DFT results

LiBC4O8 (Pnma) | HSE06 | calculated smallest direct gap 5.30 eV | calculated E_gap with SO coupling 5.27 eV
HgAg2O2 (P43212) | r²SCAN | calculated smallest direct gap 0.69 eV | calculated E_gap with SO coupling 0.68 eV
CaCeBr6 (C2/m) | HSE06 | calculated smallest direct gap 2.38 eV | calculated E_gap with SO coupling 2.24 eV
WSr3N4 (Pmn21) | HSE06 | calculated smallest direct gap 3.26 eV | calculated E_gap with SO coupling 3.13 eV | calculated E_g^dir (with SOC) 3.25 eV